Computed values

Mn$_4$FePtNi$_4$ intermetallic (P4mm), biaxially strained by +1.6% in the (001) plane, cell otherwise fixed / DFT-r2SCAN / electronic density of states near the Fermi level (within about 0.2 eV) 0.579 states/eV per atom / spin polarization near E$_F$ -50.59 % / maximum local spin moment 3.795 Bohr magnetons
BiS (P-3m1) / r2SCAN+D3(BJ) / volume 27.6 A^3/atom